DFT results

compound & symmetry & system & functional & remark & result \\
\hline
gallium telluride & - & sheet, +2.4% in-plane biaxial strain & PBE & - & harmonic average of the effective mass of holes over crystal directions 1.249 m_e; E_strain 8.035 meV/atom; average in-plane stress (tensile positive) 1.479 N/m \\
aluminium vanadate & No. 113 & - & PBEsol & - & harmonic average of the effective mass of holes over crystal directions 2.675 m_e \\
Ge₂Sc₂Se₅ & No. 164 & - & WC & - & harmonic average of the effective mass of holes over crystal directions 0.704 m_e \\
BaPbZr2O6 & Pmm2 & +2% biaxial strain in the (001) plane & PW91 & doubtful & harmonic average of the effective mass of holes over crystal directions 1.605 m_e \\